DFT results

| compound | symmetry | system | theory | remark | result |
|---|---|---|---|---|---|
| ordered Mg0.2Cd0.8O | #139 | (110) facet, t_film = 4.6 Å | HSE06 hybrid DFT | - | mean distance to the nearest neighbour 2.213 Å; distance between the film's outermost nuclei 2.401 Å; shortest distance between two atoms 2.014 Å |
| AgAu8Pd2 | #12 | (100) facet, t_film = 14.0 Å | HSE06 hybrid DFT | doubtful: it includes the strain energy of another functional's geometry | surface energy 1.26 J/m2 |
| NiRhP | #129 | (100) facet, t_film = 3.5 Å | DFT (PBEsol) | - | work function 4.78 eV |
| Ni2W | #191 | - | r²SCAN+rVV10 | - | density of states within about 0.4 eV of the Fermi level 0.971 states/eV per atom |
| NiAs-type MgTe | P63/mmc | (11-20) surface, 10.5 Å film | revTPSS | - | ionization energy 5.43 eV |
| Ir2LaB2C | #139 | (100) facet, t_film = 9.6 Å | rev-vdW-DF2 | - | density of states within about 0.2 eV of the Fermi level 0.433 states/eV per atom |
| SrRbCl2Br | #127 | (100) facet, t_film = 7.6 Å | DFT (PBEsol) | - | ionization energy 6.66 eV |
| Al5TaTi4 | #123 | (110) facet, t_film = 4.0 Å | HISS | doubtful: it includes the strain energy of another functional's geometry | surface energy 1.98 J/m2 |
| RhPtNiGa | F-43m | (110) surface, 4.2 Å film | DFT (PBEsol) | - | work function 5.05 eV |
| ordered Zr0.5Ti0.5PdCuAl | #115 | neutral antisite Cu on the Pd sublattice, 32-site supercell | DFT (PBEsol) | - | density of states within about 0.4 eV of the Fermi level 0.419 states/eV per atom |
| PtNbGe | #62 | (001) facet, t_film = 15.0 Å | r2SCAN meta-GGA | - | work function 4.53 eV |
| ordered PbS0.25Te0.5Se0.25 | #139 | - | MS1 | doubtful: it includes the strain energy of another functional's geometry | formation energy -0.39 eV/atom |
| ordered AlAs0.5Sb0.5 | #38 | - | DFT (PBEsol) | - | lowest optical phonon at the zone centre (negative if imaginary) 14.95 cm⁻¹ |
| PdCrAs | #62 | (010) facet, t_film = 5.7 Å | PBEsol+DMFT | - | largest lasting moment of a d shell in the paramagnet 4.334 μB; largest instantaneous moment of a d shell 4.422 μB |
| lead monosulfide | #194 | (11-20) facet, t_film = 6.1 Å | PET-MAD-S 1.6 (machine-learned potential) | - | surface energy 0.59 J/m2 |
| Al3Ni2CoZr3 | #189 | - | PET-OMat-S (machine-learned potential) | - | formation energy -0.62 eV/atom |